Calculated properties

hydroxylated monoclinic HfO2(-111), with 2.3 terminal OH and 2.3 bridging OH per nm², surface Hf atom (bonded to 6 O, and to Cl of the adsorbate; 1.8 Å below the adsorbate-free surface's top heavy atom) beside the adsorbed product of the step O-H* + VOCl3 → O-VOCl2* + HCl, coverage 0.76 per nm²
functional: r2SCAN on r2SCAN+rVV10 geometries
remark: the product may have lower forms
Bader charge of Hf (ground state): 2.63 e
Bader charge of Hf (with the core hole, counting its charge): 2.77 e